{"compound": "Zr2MoPt", "space_group": "Fm-3m", "method": "GGA-PBEsol", "bulk modulus [GPa]": 182}
{"compound": "ordered NaAl0.5Ga0.5S1.5Te0.5", "space_group": "P1", "method": "MACE-MPA-0 (machine-learned potential)", "bulk modulus [GPa]": 30}
{"compound": "rock-salt ScS", "space_group": "Fm-3m", "method": "r²SCAN", "bulk modulus [GPa]": 107}
{"compound": "ZnIn2SnN4", "space_group": "I-4", "method": "GGA-PBEsol", "bulk modulus [GPa]": 143}
{"compound": "Pb2P2Te5", "space_group": "P-3m1", "method": "rVV10", "bulk modulus [GPa]": 43}
{"compound": "In2SnO5", "space_group": "Cmcm", "method": "GGA-PBEsol", "bulk modulus [GPa]": 150}
{"compound": "LaRuIn5", "space_group": "P4/mmm", "method": "GGA-PBEsol", "bulk modulus [GPa]": 78}
{"compound": "Ir2Ag3", "space_group": "R-3m", "method": "HSE12s", "bulk modulus [GPa]": 183}